Computed values

Within PBEsol, Ba2Al3NiGe4 [C222] is found to have an avg. distance from Ni to its 4 NNs of 2.461 Å.
Within r2SCAN, orthorhombic ScNiRh2B2 [Cccm] is found to have an avg. distance from Ni to its 4 NNs of 2.126 Å.